First-principles data

Sr3CaBr8 [I4/mmm], uniaxial strain ε = -1.5% along [001]
functional: evGW0@PBEsol
calculated band-gap energy: 5.95 eV

Cs2CaCdP2 [P-4m2]
functional: mBJ
calculated band-gap energy: 1.89 eV

LiHfRhPb [F-43m]
functional: B1WC
calculated band-gap energy: 1.89 eV

Rb3NbSeTe3 [R3m], under biaxial strain of +2.4% in the (0001) plane
functional: GW (G₀W₀@r²SCAN)
calculated band-gap energy: 2.74 eV

YScIn2N4 [R-3m]
functional: TASK
calculated band-gap energy: 2.96 eV

CsRbBr2F2 [I4mm], at 4 GPa
functional: B3LYP+SOC
calculated band-gap energy: 3.89 eV

ScInN2 [Pmn21]
functional: HSE06 hybrid DFT
calculated band-gap energy: 2.52 eV

AlInN2 [P-4m2]
functional: HSE06 hybrid DFT
calculated band-gap energy: 2.25 eV
expt.: Al0.5In0.5N (alloy, wurtzite, P63mc): optical gap 2.56 eV (film, sputtered on sapphire, degenerate n-type 10^20-10^21 cm-3, Burstein-Moss shifted)